{"compound": "BaAlSiH", "space_group": "P3m1", "method": "HSE06", "calculated least direct gap [eV]": 1.64}
{"compound": "β-CuI", "space_group": "P6_3mc", "method": "r²SCAN", "shear modulus [GPa]": 16, "Young's modulus [GPa]": 42}
{"compound": "AlB2-type ScB2", "space_group": "P6/mmm", "system": "(0001) surface", "method": "PBE", "surface energy [J/m²]": 3.23}
{"compound": "YBiCl6 (yttrium bismuth chloride)", "space_group": "R3", "system": "(0001) facet, against: GaAs", "method": "r2SCAN+rVV10", "ionisation energy by the slab's functional [eV]": 8.04, "electron affinity by the slab's functional [eV]": 3.48}
{"compound": "CuInSe2 with 10^16 beryllium dopant atoms per cubic centimetre, synthesized at 950 °C with the anion share set to 0.62 and the copper share to 1", "method": "r2SCAN", "log10 of the holes per cm³": 20.82, "acceptor level [eV]": 0.0386, "supersaturation [eV]": -1.16}
{"compound": "Ca-Sm-Ru compound Ca2SmRu2", "space_group": "C2/m", "method": "r²SCAN", "remark": "4f moments left out", "net moment [μB per atom]": 0.00}
{"compound": "LaScSi (lanthanum scandium silicide)", "space_group": "I4/mmm", "method": "r²SCAN", "density [g/cm³]": 4.57, "energy above competing phases [meV/atom]": -30, "cohesive energy [eV/atom]": 4.91, "states at Fermi level [per eV per atom]": 0.55}
{"compound": "Ba3Cl2MgS3", "space_group": "P6_3/mcm", "method": "r2SCAN+rVV10", "net moment [μB per atom]": 0.00}
{"compound": "MgTa2O6 (magnesium tantalum oxide)", "space_group": "P-31m", "method": "NEVPT2", "energy of Ni²⁺'s ³T2 band [eV]": 0.67, "energy of Ni²⁺'s ³T1(F) band [eV]": 1.15, "energy of Ni²⁺'s ³T1(P) band [eV]": 2.89}
{"compound": "SiC (polytype 4H, dopant Al, dopant concentration 10^20.28/cm³, growth temp. 2200 °C, anion share 1)", "method": "HSE06 with charged-cell correction", "acceptor level [eV]": 0.213}
{"compound": "Pt-Ag-Au compound Pt2Ag3Au4", "space_group": "C2/m", "method": "r2SCAN+rVV10", "energy of formation [eV per atom]": -0.03}
{"compound": "Tb3Ni4Cd2", "space_group": "R3m", "method": "r²SCAN", "volume [Å³ per atom]": 18.8}
{"compound": "LiCu2P (lithium copper phosphide)", "space_group": "P-3m1", "method": "r²SCAN", "energy of formation [eV per atom]": -0.33}
{"compound": "cotunnite NOTa", "method": "r²SCAN", "density [g/cm³]": 12.35, "energy above competing phases [meV/atom]": 260, "cohesive energy [eV/atom]": 7.12}
{"compound": "WMnB (tungsten manganese boride)", "space_group": "Pnma", "system": "(103) facet", "method": "r²SCAN", "surface energy [J/m²]": 3.31}
{"compound": "β-Co", "system": "spin-restricted", "method": "PBE", "energy of formation [eV per atom]": 0.20, "experiment": "Co (face-centered cubic, Fm-3m): formation enthalpy = 0.11 kcal/mol (298 K, relative to hexagonal Co)"}